DFT results

## trigonal MgYCuP$_2$ (No. 156), (11$\bar{2}$0) facet, 4.0 Å film
WC results
remark: doubtful: it includes the strain energy of another functional's geometry
γ$_{surf}$: 1.1 J/m^2

## Hg3Zn3Se3STe2 (Cm)
Stillinger-Weber (force field) results
G$_H$: 23.62 GPa
Young's modulus (Voigt–Reuss–Hill average): 62.82 GPa
highest phonon frequency at q = 0 for the cell used in the calculation: 408.5 cm-1
mixing energy relative to Hg$_3$Zn$_3$Se$_4$Te$_2$ and Hg$_3$Zn$_3$S$_4$Te$_2$ in the Cm structure: -2.709 meV per atom
Poisson's ratio (Hill): 0.330
polycrystalline P-wave velocity: 3.682 km s⁻¹

## ruthenium monoboride (RuB), (11$\bar{2}$0) surface slab, about 7 Å thick
PBEsol results
electron work function: 4.4 eV

## hexagonal TiPo (No. 194)
LDA results
density of electronic states g(E) within roughly 0.2 eV on either side of the Fermi level: 0.920 states/eV per atom
mean Fermi speed: 1.899 10⁵ m/s

## Sr4Te3 (R-3m), neutral Te vacancy (site 2 of 2), 28-atom cell, Sr-rich
MACE-MPA-0+D3(BJ) (machine-learned potential) results
formation enthalpy: 0.6 eV

## trigonal Y$_3$Sb$_2$Se (No. 164), P atom occupying a Se lattice site (P$_{\mathrm{Se}}$), 1 in 4
r²SCAN results
lattice parameter a: 4.283 Å
unit-cell parameter c: 10.49 Å
average distance from the impurity site to the 6 nearest atoms: 2.888 Å
volumetric strain based on volume per atom: -0.498 %

## monoclinic CaNiSi$_2$ (No. 15), As atom occupying a Si lattice site (As$_{\mathrm{Si}}$) (4-fold site), 1 in 16
HSE06 results
ΔE$_{sub}$: -0.2 eV

## trigonal manganese ditelluride (MnTe$_2$) (No. 164), 2D sheet, 3 layers
HSE06 results
magnetic moment: 1.0 μB per atom

## tetragonal PtAuSn$_4$ (No. 123), (101) facet, 15.2 Å film
AM05 results
remark: doubtful
density of electronic states g(E) within roughly 0.2 eV on either side of the Fermi level: 0.454 states/eV per atom

## orthorhombic In$_3$Al$_2$As$_3$Sb$_2$ (No. 44)
PBEsol results
formation energy: -0.2 eV per atom

## Y4AgSeS2 (P2/m), Te substituting for S (site 2 of 2), 1 in 8
r²SCAN+SOC results
remark: doubtful: it includes the strain energy of another functional's geometry
ΔE$_{sub}$: 1.7 eV

## chalcopyrite copper gallium telluride (No. 122), Li atom occupying a Cu lattice site (Li$_{\mathrm{Cu}}$), 1 in 8
r²SCAN results
ΔE$_{sub}$: -1.5 eV

## monoclinic Ga$_2$Si$_2$O$_7$ (No. 14), (010) facet, 4.7 Å film
HSE06 results
E$_{vac}$ − E$_{CBM}$: 4.3 eV

## Sc3Pd2Ge4 (C2/m), As substituting for Ge (9-fold site), 1 in 12
HISS results
density of electronic states g(E) within roughly 0.4 eV on either side of the Fermi level: 0.226 states/eV per atom

## orthorhombic RuNiAl$_{12}$ (No. 38), neutral antisite Ru on the Al sublattice (Ru$_{\mathrm{Al}}$) (next to 10 Al and 1 Ru), 42-atom cell, from the pure elements
optB88-vdW results
remark: doubtful: it includes the strain energy of another functional's geometry
formation enthalpy: -2.0 eV

## trigonal IrRhPd (No. 164), (10$\bar{1}$1) facet, 9.2 Å film
HSE06 results
electron work function: 5.1 eV

## tetragonal Ti$_4$RhCo (No. 123), (101) facet, 11.4 Å film
LDA results
remark: doubtful: it includes the strain energy of another functional's geometry
γ$_{surf}$: 2.7 J/m^2

## hexagonal ZrNb$_2$N$_3$ (No. 187)
PBEsol results
density of electronic states g(E) within roughly 0.4 eV on either side of the Fermi level: 0.302 states/eV per atom

## orthorhombic Ba$_2$IrPdIn$_4$ (No. 38)
PBEsol results
density of electronic states g(E) within roughly 0.2 eV on either side of the Fermi level: 0.425 states/eV per atom

## IrRhAl2 (Fm-3m), (110) surface, 10.5 Å film
HSE06 results
electron work function: 5.0 eV

## tetragonal IrRh$_3$Co$_4$Al$_8$ (No. 123)
r²SCAN results
remark: doubtful
calculated band gap E$_g$: 0.0 eV

## Na2YScSe4 (P2/m)
r²SCAN results
calculated widest DOS gap near the Fermi level E$_F$: 1.876 eV
calculated energy gap between occupied and unoccupied states: 1.876 eV

## trigonal Ga$_5$Al$_3$Se$_5$S$_3$ (No. 156)
r²SCAN+D3(BJ) results
formation energy: -0.8 eV per atom

## monoclinic RbHgF$_2$Br (No. 11), (110) facet, 15.6 Å film
HSE06 results
E$_{vac}$ − E$_{CBM}$: 3.8 eV

## orthorhombic Ba$_2$Au$_3$Zn$_4$Sn (No. 21), Cd atom occupying a Zn lattice site (Cd$_{\mathrm{Zn}}$) (site 2 of 3), 1 in 12
r²SCAN results
ΔE$_{sub}$: 0.0 eV

## orthorhombic Al$_7$P$_6$As (No. 44), neutral P monovacancy (V$_{\mathrm{P}}$) (site 1 of 3), 28-atom cell
r²SCAN results
calculated energy gap between occupied and unoccupied states: 0.000 eV

## orthorhombic Pd$_2$B (No. 58), (001) facet, 6.2 Å film
r²SCAN+SOC results
γ$_{surf}$: 2.0 J/m^2

## B20 PtAl (No. 198), Mg atom occupying an Al lattice site (Mg$_{\mathrm{Al}}$), 25% Mg
SCAN+rVV10 results
density of electronic states g(E) within roughly 0.4 eV on either side of the Fermi level: 0.356 states/eV per atom

## orthorhombic SrCd$_2$ (No. 74), (110) facet, 8.5 Å film
LDA results
remark: doubtful: it includes the strain energy of another functional's geometry
γ$_{surf}$: 0.8 J/m^2

## trigonal Co$_3$Pd$_2$Ni$_3$ (No. 156)
HSE06 results
remark: doubtful: the cell isn't fully relaxed
density of electronic states g(E) within roughly 0.4 eV on either side of the Fermi level: 0.451 states/eV per atom
spin polarization P close to the Fermi level: -44.95 %
highest spin magnetic moment among all atomic sites: 2.362 μ_B

## Ru$_2$Co$_5$, (0001) surface slab, about 14 Å thick ({111} on the underlying cubic axes), with Fe for the outermost Ru
HISS results
magnetic moment: 2.3 μB per atom

## antifluorite magnesium germanide (No. 225), Ir atom occupying a Mg lattice site (Ir$_{\mathrm{Mg}}$), 1 in 32
HSE06 results
remark: doubtful: a hybrid seldom loses a moment, so this one has probably kept a false state from its start
calculated widest DOS gap near the Fermi level E$_F$: 0.344 eV
calculated energy gap between occupied and unoccupied states: 0.000 eV
total spin magnetic moment of the cell: 0.000 μ_B
highest spin magnetic moment among all atomic sites: 0.000 μ_B
lab value: undoped Mg2Ge (Fm-3m): band gap 0.57 eV (0 K, indirect)